First-principles data

LaTl5Te4 (space group C2/m), (110) surface, 8.9 Å film | HSE06 | nearest-neighbor distance averaged over all atoms: 3.140 Å | slab thickness between the outermost nuclei: 8.107 Å | minimum atomic pair distance r_min: 3.026 Å